Computed values

- HfTi3Al2 (space group P-3m1), zirconium substituting for titanium (14-fold site), Zr doping level: 5.56%: hybrid DFT (HSE06) mean density of states in a window of roughly ±0.4 eV centred on EF 0.702 states/eV per atom
- Li5ZnCu (space group C2): PET-OMat-S (machine-learned potential) (remark: doubtful: it relaxed to a cell whose proportions differ from the given one's by over 8%) cell volume per atom 15.3 Å³ per atom
- Hf2TiRh3 (space group P4/mmm): DFT (PBEsol) (remark: without LO-TO splitting) highest phonon wavenumber at q = 0 (without LO–TO splitting) 234 cm⁻¹
- Ti6Ta2Mo (11-20) surface (space group P-3), slab thickness = 7.8 Å: r2SCAN+SOC (remark: doubtful: it includes the strain energy of another functional's geometry) surface energy γ 2.22 J/m²
- PdNi2Ge2 (010) surface (space group Pm), slab thickness = 12.9 Å: DFT (r2SCAN) surface energy γ 1.46 J/m²
- Ti2TeSe6 (space group C2/m), ultrathin sheet, thickness of 3 layers: SevenNet-0+D3(BJ) (machine-learned potential) cleavage energy Ecl 0.44 J/m²
- In2TeS4 (space group C2/m): PET-MAD-S 1.6+D3(BJ) (machine-learned potential) cell volume per atom 25.7 Å³ per atom
- BaPb2Br3I3 (space group P-6): hybrid DFT (HSE06) computed electronic band gap 3.54 eV